CsNa2H2F (space group Immm, orthorhombic), neutral V(H), 30-atom cell / r2SCAN+D4 / computed width of the largest electronic gap close to E_F: 2.002 eV / computed gap between the highest occupied and lowest unoccupied levels: 0.847 eV
RbBrCl2 (space group R-3m) / HSE06 / computed width of the largest electronic gap close to E_F: 3.623 eV / computed gap between the highest occupied and lowest unoccupied levels: 3.623 eV